MgBa2As2O6 [R-3m] by DFT-r2SCAN => ε_elec from r2SCAN 3.86
CoMn2H5 [I4mm] by DFT-r2SCAN => maximum local magnetic moment 3.80 μB, saturation magnetic polarisation Js 0.00 T, ferromagnetic stabilization energy relative to the lowest competing magnetic order -188 meV per magnetic atom